Simulation summary

Gd-doped tetragonal (P42/nmc) ZrO$_2$ with Gd on 12.5% of cation sites and compensating vacancies on 3.12% of O sites, ε$_{xx}$ = ε$_{yy}$ = +2% referred to the polar phase's (111) plane, this phase's own lowest-energy orientation, one SQS realization, Zr$_{28}$Gd$_4$O$_{62}$ by r2SCAN+rVV10 (remark: this method missed its lab check; the polar phase is strongly distorted; a more distorted form of the stress-free polar phase is lower; the tetragonal cell is distorted, and is tetragonal only on average) -> total energy difference with respect to the Pca2_1 ferroelectric film -47.3 meV per formula unit
antipolar orthorhombic (Pbca) HfO$_2$ doped with 6.25 cat.% Ca, charge-compensated by oxygen vacancies on 3.12% of the O sites, ε$_{xx}$ = ε$_{yy}$ = +2% referred to the polar phase's (111) plane, this phase's own lowest-energy orientation, one SQS realization, Hf$_{30}$Ca$_2$O$_{62}$ by LDA (remark: not checked against measurements) -> total energy difference with respect to the Pca2_1 ferroelectric film -10.7 meV per formula unit
polar orthorhombic (Pca21) Hf$_{0.5}$Zr$_{0.5}$O$_2$ with Ba on 3.12% of the cation sites and compensating vacancies on 1.56% of the O sites, ε$_{xx}$ = ε$_{yy}$ = +2% referred to the polar phase's (001) plane, this phase's own lowest-energy orientation, one SQS realization, Zr$_{16}$Hf$_{15}$BaO$_{63}$ by GGA-PBEsol (remark: not checked against measurements) -> total energy difference with respect to the Pca2_1 ferroelectric film -14.7 meV per formula unit
polar orthorhombic (Pca21) ZrO$_2$ with Y on 12.5% of the cation sites and compensating vacancies on 3.12% of the O sites, ε$_{xx}$ = ε$_{yy}$ = 0% referred to the polar phase's (111) plane, this phase's own lowest-energy orientation, one SQS realization, Zr$_{28}$Y$_4$O$_{62}$ by GGA-PBEsol (remark: not checked against measurements; a more distorted form of the stress-free polar phase is lower) -> total energy difference with respect to the Pca2_1 ferroelectric film 0.0 meV per formula unit
Hf$_{0.5}$Zr$_{0.5}$O$_2$ + 6.25 at.% Sn (cation basis), orthorhombic Pbca, antipolar, ε$_{xx}$ = ε$_{yy}$ = -2% referred to the polar phase's (111) plane, this phase's own lowest-energy orientation, one SQS realization, Hf$_{15}$Zr$_{15}$Sn$_2$O$_{64}$ by LDA (remark: not checked against measurements) -> total energy difference with respect to the Pca2_1 ferroelectric film -23.1 meV per formula unit
polar orthorhombic (Pca21) HfO$_2$ with Gd on 12.5% of the cation sites and compensating vacancies on 3.12% of the O sites, ε$_{xx}$ = ε$_{yy}$ = 0% referred to the polar phase's (111) plane, this phase's own lowest-energy orientation, one SQS realization, Hf$_{28}$Gd$_4$O$_{62}$ by HSE06 on r2SCAN+rVV10 geometries (remark: not checked against measurements) -> total energy difference with respect to the Pca2_1 ferroelectric film 0.0 meV per formula unit
polar orthorhombic (Pca21) ZrO2 with Lu on 6.25% of the cation sites and compensating vacancies on 1.56% of the O sites, clamped to the polar phase's (111) plane at +2% biaxial strain, in its own lowest orientation, one quasi-random Zr30Lu2O63 cell by r²SCAN (remark: not checked against measurements) -> total energy difference with respect to the Pca2_1 ferroelectric film 0.0 meV per formula unit
polar orthorhombic (Pca21) HfO$_2$ with Sr on 6.25% of the cation sites and compensating vacancies on 3.12% of the O sites, ε$_{xx}$ = ε$_{yy}$ = 0% referred to the polar phase's (111) plane, this phase's own lowest-energy orientation, one SQS realization, Hf$_{30}$Sr$_2$O$_{62}$ by r²SCAN (remark: not checked against measurements) -> total energy difference with respect to the Pca2_1 ferroelectric film 0.0 meV per formula unit
P21/c monoclinic phase of Hf$_{0.5}$Zr$_{0.5}$O$_2$ with Sc dopants at 12.5% of cation sites and charge-neutralizing O vacancies at 3.12% of sites, ε$_{xx}$ = ε$_{yy}$ = +2% referred to the polar phase's (001) plane, this phase's own lowest-energy orientation, one SQS realization, Hf$_{14}$Zr$_{14}$Sc$_4$O$_{62}$ by LDA (remark: not checked against measurements) -> total energy difference with respect to the Pca2_1 ferroelectric film -66.3 meV per formula unit
P21/c monoclinic phase of ZrO$_2$ with Al dopants at 12.5% of cation sites and charge-neutralizing O vacancies at 3.12% of sites, ε$_{xx}$ = ε$_{yy}$ = +2% referred to the polar phase's (111) plane, this phase's own lowest-energy orientation, one SQS realization, Zr$_{28}$Al$_4$O$_{62}$ by GGA-PBEsol (remark: not checked against measurements; the polar phase is strongly distorted) -> total energy difference with respect to the Pca2_1 ferroelectric film 7.6 meV per formula unit
tetragonal polymorph of HfO$_2$ (P42/nmc) with 6.25% of its cation sites taken by Y and 6.25% by Nb, ε$_{xx}$ = ε$_{yy}$ = 0% referred to the polar phase's (001) plane, this phase's own lowest-energy orientation, one SQS realization, Hf$_{28}$Y$_2$Nb$_2$O$_{64}$ by HSE06 on r2SCAN+rVV10 geometries (remark: the same calculation in r2SCAN+rVV10 missed its lab check) -> total energy difference with respect to the Pca2_1 ferroelectric film 48.2 meV per formula unit
ZrO$_2$ + 12.5 at.% Ce (cation basis), orthorhombic Pbca, antipolar, ε$_{xx}$ = ε$_{yy}$ = +2% referred to the polar phase's (001) plane, this phase's own lowest-energy orientation, one SQS realization, Zr$_{28}$Ce$_4$O$_{64}$ by r2SCAN+rVV10 (remark: not checked against measurements) -> total energy difference with respect to the Pca2_1 ferroelectric film -9.4 meV per formula unit
antipolar orthorhombic (Pbca) HfO$_2$ doped with 6.25 cat.% Gd, charge-compensated by oxygen vacancies on 1.56% of the O sites, ε$_{xx}$ = ε$_{yy}$ = -1% referred to the polar phase's (111) plane, this phase's own lowest-energy orientation, one SQS realization, Hf$_{30}$Gd$_2$O$_{63}$ by LDA (remark: not checked against measurements) -> total energy difference with respect to the Pca2_1 ferroelectric film -11.3 meV per formula unit
tetragonal polymorph of HfO$_2$ (P42/nmc) with 6.25% of its cation sites taken by Al and 6.25% by Ta, ε$_{xx}$ = ε$_{yy}$ = 0% referred to the polar phase's (001) plane, this phase's own lowest-energy orientation, one SQS realization, Hf$_{28}$Al$_2$Ta$_2$O$_{64}$ by LDA (remark: the same calculation in r2SCAN+rVV10 missed its lab check; the tetragonal cell is distorted, and is tetragonal only on average) -> total energy difference with respect to the Pca2_1 ferroelectric film 35.9 meV per formula unit
polar orthorhombic (Pca21) HfO2 with N on 3.12% of the anion sites and compensating vacancies on 1.56% of the O sites, clamped to the polar phase's (001) plane at 0% biaxial strain, in its own lowest orientation, Hf32O61N2 cell by HSE06 on r2SCAN+rVV10 geometries (remark: not checked against measurements) -> total energy difference with respect to the Pca2_1 ferroelectric film 0.0 meV per formula unit
ZrO$_2$ + 12.5 at.% Ti (cation basis), orthorhombic Pbca, antipolar, ε$_{xx}$ = ε$_{yy}$ = 0% referred to the polar phase's (001) plane, this phase's own lowest-energy orientation, one SQS realization, Zr$_{28}$Ti$_4$O$_{64}$ by HSE06 on r2SCAN+rVV10 geometries (remark: not checked against measurements) -> total energy difference with respect to the Pca2_1 ferroelectric film 9.7 meV per formula unit
Er-doped tetragonal (P42/nmc) HfO$_2$ with Er on 6.25% of cation sites and compensating vacancies on 1.56% of O sites, ε$_{xx}$ = ε$_{yy}$ = +2% referred to the polar phase's (111) plane, this phase's own lowest-energy orientation, one SQS realization, Hf$_{30}$Er$_2$O$_{63}$ by r2SCAN+rVV10 (remark: this method missed its lab check; the tetragonal cell is distorted, and is tetragonal only on average) -> total energy difference with respect to the Pca2_1 ferroelectric film 14.0 meV per formula unit
polar orthorhombic (Pca21) ZrO2 with La on 6.25% of the cation sites and compensating vacancies on 1.56% of the O sites, clamped to the polar phase's (001) plane at -2% biaxial strain, in its own lowest orientation, one quasi-random Zr30La2O63 cell by r2SCAN+rVV10 (remark: not checked against measurements) -> total energy difference with respect to the Pca2_1 ferroelectric film -22.6 meV per formula unit
Mg-doped tetragonal (P42/nmc) HfO$_2$ with Mg on 6.25% of cation sites and compensating vacancies on 3.12% of O sites, ε$_{xx}$ = ε$_{yy}$ = +2% referred to the polar phase's (111) plane, this phase's own lowest-energy orientation, one SQS realization, Hf$_{30}$Mg$_2$O$_{62}$ by GGA-PBEsol (remark: the same calculation in r2SCAN+rVV10 missed its lab check; the tetragonal cell is distorted, and is tetragonal only on average) -> total energy difference with respect to the Pca2_1 ferroelectric film -1.9 meV per formula unit
HfO$_2$ + 6.25 at.% Ce (cation basis), orthorhombic Pbca, antipolar, ε$_{xx}$ = ε$_{yy}$ = +1% referred to the polar phase's (001) plane, this phase's own lowest-energy orientation, one SQS realization, Hf$_{30}$Ce$_2$O$_{64}$ by r²SCAN (remark: not checked against measurements) -> total energy difference with respect to the Pca2_1 ferroelectric film -11.8 meV per formula unit
monoclinic HfO$_2$, space group P21/c, with La on 6.25% and Nb on 6.25% of cation sites, ε$_{xx}$ = ε$_{yy}$ = 0% referred to the polar phase's (001) plane, this phase's own lowest-energy orientation, one SQS realization, Hf$_{28}$La$_2$Nb$_2$O$_{64}$ by HSE06 on r2SCAN+rVV10 geometries (remark: not checked against measurements) -> total energy difference with respect to the Pca2_1 ferroelectric film -37.4 meV per formula unit
tetragonal (P42/nmc) ZrO2 with uncompensated vacancies on 3.12% of the O sites, clamped to the polar phase's (111) plane at 0% biaxial strain, in its own lowest orientation, Zr32O62 cell by GGA-PBEsol (remark: the same calculation in r2SCAN+rVV10 missed its lab check) -> total energy difference with respect to the Pca2_1 ferroelectric film 21.3 meV per formula unit
ZrO$_2$ in the monoclinic P21/c phase, polar-phase (011) in-plane lattice, ε$_∥$ = +1%, this phase in its lowest-energy epitaxial orientation by HSE06 on r2SCAN+rVV10 geometries (remark: not checked against measurements) -> total energy difference with respect to the Pca2_1 ferroelectric film 55.5 meV per formula unit
La-doped tetragonal (P42/nmc) ZrO$_2$ with La on 12.5% of cation sites and compensating vacancies on 3.12% of O sites, ε$_{xx}$ = ε$_{yy}$ = +2% referred to the polar phase's (001) plane, this phase's own lowest-energy orientation, one SQS realization, Zr$_{28}$La$_4$O$_{62}$ by LDA (remark: the same calculation in r2SCAN+rVV10 missed its lab check; the polar phase is strongly distorted; the tetragonal cell is distorted, and is tetragonal only on average) -> total energy difference with respect to the Pca2_1 ferroelectric film -33.3 meV per formula unit